[a learned potential (on structures that it relaxed and DFT didn't)] Mg4CuAg3Sb4 (I-4m2), ion: Ag, by: vacancy, directions: 1: Ag vacancy migration barrier along the lowest-energy path (machine-learning potential) = 0.79 eV